{"compound": "FeMoO4Cl", "space_group": "P4/nmm, no. 129", "system": "isolated sheet, layer number N = 1", "method": "r2SCAN+rVV10", "remark": "not the ground state", "total magnetic moment per atom [μB per atom]": 0.7}
{"compound": "HfZrV2Se8", "space_group": "C2/m, no. 12", "system": "isolated sheet, layer number N = 1", "method": "HSE12s", "total magnetic moment per atom [μB per atom]": 0.2}
{"compound": "Ti2NiAl3", "space_group": "P63/mmc, no. 194", "system": "(10-10) slab, d_slab = 4.4 Å", "method": "r2SCAN+SOC", "total magnetic moment per atom [μB per atom]": 0.4}
{"compound": "MnAs2F12", "space_group": "P-1, no. 2", "system": "isolated sheet, layer number N = 1", "method": "rVV10", "total magnetic moment per atom [μB per atom]": 0.3}
{"compound": "Hf2VTa6C6", "space_group": "Immm, no. 71", "method": "MS-PBEl", "total magnetic moment per atom [μB per atom]": 0.0}
{"compound": "Y3MnAl3Si2", "space_group": "P-62m", "method": "PBEsol+SOC", "remark": "not the ground state", "total magnetic moment per atom [μB per atom]": 0.2}
{"compound": "IrCo", "space_group": "I41/amd", "system": "(001) surface, 3.7 Å film", "method": "rVV10", "remark": "doubtful", "total magnetic moment per atom [μB per atom]": 0.7}
{"compound": "Sc8Co6GaGe", "space_group": "I4/mmm", "method": "GGA-PBEsol", "total magnetic moment per atom [μB per atom]": 0.1}
{"compound": "GdBiS3", "space_group": "Cm, no. 8", "method": "LC-ωPBE", "total magnetic moment per atom [μB per atom]": 1.4}
{"compound": "La2NiTiO6", "space_group": "P21/c", "system": "(010) surface, 11.1 Å film", "method": "HSE", "total magnetic moment per atom [μB per atom]": 0.2}
{"compound": "Co3AuSn2", "space_group": "P-3m1", "system": "(10-10) surface, 11.2 Å film", "method": "DFT-LDA", "total magnetic moment per atom [μB per atom]": 0.4}
{"compound": "Ni5Co3Cu3", "space_group": "Cm, no. 8", "method": "r²SCAN", "total magnetic moment per atom [μB per atom]": 0.8}
{"compound": "PtNi2", "space_group": "Cmcm", "system": "(001) surface, 9.2 Å film", "method": "optB88-vdW", "total magnetic moment per atom [μB per atom]": 0.6}
{"compound": "Co4Pt3Mn2", "space_group": "C2/m, no. 12", "method": "HISS", "total magnetic moment per atom [μB per atom]": 1.9}
{"compound": "MnNi3", "space_group": "R-3m, no. 166", "system": "(0001) slab, d_slab = 4.0 Å", "method": "HSE", "total magnetic moment per atom [μB per atom]": 1.7}
{"compound": "Co5In2Ni", "space_group": "Cm, no. 8", "method": "HSE", "total magnetic moment per atom [μB per atom]": 1.3}
{"compound": "Co3Cu4Ni", "space_group": "Pm, no. 6", "method": "r²SCAN", "total magnetic moment per atom [μB per atom]": 0.7}
{"compound": "NpSb", "space_group": "Fm-3m", "method": "r²SCAN", "total magnetic moment per atom [μB per atom]": 2.0}
{"compound": "CuPtF6", "space_group": "R-3, no. 148", "method": "DFT-LDA", "total magnetic moment per atom [μB per atom]": 0.1}
{"compound": "Sc3MnNi2", "space_group": "P4/mmm, no. 123", "system": "(110) slab, d_slab = 8.8 Å", "method": "GGA-PBEsol", "total magnetic moment per atom [μB per atom]": 0.4}
{"compound": "NdAlH6", "space_group": "R-3m, no. 166", "system": "(11-20) slab, d_slab = 6.3 Å", "method": "HSE", "total magnetic moment per atom [μB per atom]": 0.4}
{"compound": "Sr3Fe2SnO9", "space_group": "P-3m1", "method": "HSE", "total magnetic moment per atom [μB per atom]": 0.5}
{"compound": "SrRuPb2O6", "space_group": "P21/c", "system": "(001) surface, 16.6 Å film", "method": "GGA-PBEsol", "total magnetic moment per atom [μB per atom]": 0.1}
{"compound": "Ir2MnTe6", "space_group": "C2/m, no. 12", "method": "r²SCAN", "total magnetic moment per atom [μB per atom]": 0.3}
{"compound": "Fe2Ir", "space_group": "C2/m, no. 12", "method": "HSE", "total magnetic moment per atom [μB per atom]": 2.4}
{"compound": "CsVSe2", "space_group": "C2/c, no. 15", "system": "(001) slab, d_slab = 10.6 Å", "method": "vdW-DF-cx", "total magnetic moment per atom [μB per atom]": 0.5}
{"compound": "Ni3Pt4In", "space_group": "Pmmm, no. 47", "method": "r2SCAN+rVV10", "total magnetic moment per atom [μB per atom]": 0.4}
{"compound": "HfVO4", "space_group": "Pmmm", "system": "(001) surface, 10.0 Å film", "method": "GGA-PBEsol", "total magnetic moment per atom [μB per atom]": 0.2}
{"compound": "Ca2Cr3O8", "space_group": "C2/m, no. 12", "system": "(110) slab, d_slab = 15.3 Å", "method": "r²SCAN", "total magnetic moment per atom [μB per atom]": 0.5}
{"compound": "Fe2PdNi", "space_group": "I4/mmm, no. 139", "system": "(100) slab, d_slab = 7.2 Å", "method": "rMS-RPBEl", "total magnetic moment per atom [μB per atom]": 1.8}
{"compound": "RuCoAl", "space_group": "Cmcm, no. 63", "system": "(001) slab, d_slab = 6.4 Å", "method": "DFT-LDA", "total magnetic moment per atom [μB per atom]": 0.5}
{"compound": "MnCuGa", "space_group": "P-62m, no. 189", "system": "(10-10) slab, d_slab = 8.1 Å", "method": "GGA-PBEsol", "total magnetic moment per atom [μB per atom]": 1.1}